DFT results

At the r²SCAN level, H at an interstitial site in amorphous Ga-Zn oxide (Ga:Zn = 5:1 at. ratio) (174-atom sample no. 4) (remark: a learned potential made the glass; not checked against measurements; the RPA puts such levels lower in energy) shows a charge transition level ε(+1/-1) below the CBM using the lowest-energy site of each charge state (-1 state restricted to the hydride) of -0.53 eV and a +1/-1 transition level depth below the conduction band edge, from the global-minimum site of each charge state of -0.51 eV.
According to LAK on r²SCAN geometries, an O atom (bonded to 1 In and 2 Ga at 1.87 to 2.14 Å) in amorphous InGaZnO_x (In/Ga/Zn molar ratio 2/2/1) (defect-free, quenched sample 3) (remark: such values missed their lab check; a learned potential made the glass) has a ¹⁷O NMR quadrupolar coupling parameter C_Q of 4.83 MHz.
At the ωB97M-V/SMD//B3LYP-D4 level, the aqueous GeH₂(SiH₃)-SiH₃ + F⁻ reaction (Ge–Si cleavage, SiGe cluster model) (3 further explicit waters, etchant at 1 mol/L, direct path with no adduct) (remark: this method missed its lab check) shows an electronic energy of the pre-reaction complex with respect to the separated reactants of -21.7 kJ mol⁻¹, an electronic energy of the first transition state relative to the separated reactants (Ge-F forms, Ge-O forms and Ge-Si breaks) of 112.5 kJ/mol, a relative electronic energy of the bond-cleaved intermediate with a new group on the central atom (separated reactants as zero) of 102.4 kJ mol⁻¹, an Eel(TS2, H transfer) − Eel(separated reactants) of 118.7 kJ mol⁻¹ and an electronic energy change from the isolated reactants to the product complex of 2.7 kJ mol⁻¹.
According to r²SCAN-D4//ωB97X-D3(BJ), gaseous GaH2(OtBu) (name: (tert-butoxo)dihydridogallium) (remark: not checked against measurements; an electronic state is unsure) has a VIE of 9.39 eV.
According to rev-vdW-DF2, Br in place of one Si atom in the top plane of the Ru/Si-terminated CsCl-type RuSi(110) surface (Br relaxes off the site) (remark: this method missed its lab check on pure metals) has an E_sub (Br from HBr(g) − ½H₂(g), Si to Si(s)) of 0.27 eV and an energy change on moving the impurity to this site from an equivalent site 4.2 Å below the surface of -4.45 eV.
According to harmonic transition-state theory on optB88-vdW//rev-vdW-DF2, N₂H₄* + Cl* → NH₂NH* + HCl* on the Mo/N-terminated β-Mo₂N(001) surface (remark: the same calculation in rev-vdW-DF2 missed its lab check on barriers; a lower minimum lies just before the saddle; no saddle, and the path may rise further) has a common logarithm of the rate constant of the forward reaction in s⁻¹ per site, at 200 °C and unit coverages of -0.5, a common logarithm of the rate constant of the forward reaction in s⁻¹ per site, at 300 °C and unit coverages of 2.1 and a common logarithm of the rate constant of the forward reaction in s⁻¹ per site, at 400 °C and unit coverages of 3.9.
At the ωB97X-D3(BJ) level, gaseous GaH2(OiPr)⁻ (doublet, anion of: dihydrido(isopropoxo)gallium) shows a Hirshfeld charge q(Ga) of -0.07 e, a Hirshfeld charge on each terminal H atom bonded to the central Ga of -0.21 e, a q_Hirshfeld(OiPr) of -0.50 e, a Hirshfeld Nα − Nβ for the Ga atom of 0.76, a Hirshfeld spin population on each terminal H atom bonded to the central Ga of 0.07 and an integrated Hirshfeld spin density on the isopropoxy group of 0.10.
At the B3LYP-D4/C-PCM with no outer waters level, aqueous [Sc(HO2)(OH)(H2O)4]⁺ (distorted pentagonal bipyramidal, singlet, ligand bound by 1 O and 1 OH, protonated at coordinated O; ligand, in any protonation state: peroxide) shows a bond length between Sc and the ligand O atom of 2.035 angstrom, a bond length from Sc to the ligand's OH of 2.219 Å, a Sc–OH bond length of 1.956 angstrom, a shortest Sc–Ow bond distance of 2.231 angstrom and a longest Sc–O(H2O) bond of 2.270 angstrom.
At the LC-ωPBE-D3(BJ)/SMD//B3LYP-D4 level, H₂PO₄⁻-promoted hydrolytic scission of the Si–N bond of the Si3N4 model cluster Si(OH)₃-NH₂ in water (3 further explicit waters, etchant at 1 mol/L, associative path) (remark: this method missed its lab check) shows a Gibbs free energy of association of the separated reactants into the reactant complex at 25 °C of 7.5 kJ mol⁻¹, a free energy of TS1 with respect to the isolated reactants at 25 °C (Si–O formation with 2 H transfers) of 17.8 kJ mol⁻¹, a relative Gibbs energy of the intermediate adduct (25 °C, separated reactants taken as zero) of -13.7 kJ mol⁻¹, a Gibbs free energy change ΔG on going from the separated reactants to the second TS (Si–N scission) at 25 °C of 6.2 kJ mol⁻¹ and a ΔG of the product complex vs. separated reactants (25 °C) of -55.9 kJ mol⁻¹.
At the scalar-relativistic r²SCAN level, a pair of neutral Nb and Ba atoms in vacuum (lowest electronic state found, spin-unrestricted) shows a ⟨S^2⟩ at 1.4 Å separation of 3.76, a ⟨S^2⟩ at 1.5 Å separation of 3.76, a ⟨S^2⟩ at 1.6 Å separation of 3.76, a ⟨S^2⟩ at 1.8 Å separation of 3.77, a ⟨S^2⟩ at 2 Å separation of 0.77 and a ⟨S^2⟩ at 2.2 Å separation of 8.85.
At the PBEsol ΔSCF on r²SCAN geometries level, the (V_O–V_O) defect complex in alpha-quartz silicon(IV) oxide (charge 0, atom: Si with 3 O at 1.63 to 1.64 Å and 1 Si at 2.40 Å, 1.4 Å from the defect) (remark: such values missed their lab check; the frozen core may make Si's shifts 10 to 20% too large) shows a binding-energy shift of the Si 2p photoemission peak from its position in the defect-free material of -0.58 eV.
According to HSE06 ΔSCF on r²SCAN+rVV10 geometries, an Al atom (bonded to 2 C and Cl, and to 3 O of the surface) of intact adsorbed AlMe2Cl on Al₂O₃(0001) (α phase, clean surface) (coverage 0.73 per nm²) (remark: not checked against measurements) has an Al 2p3/2 CLS (reference: Al bonded to 2 C and Cl in AlMe2Cl gas) of -0.42 eV.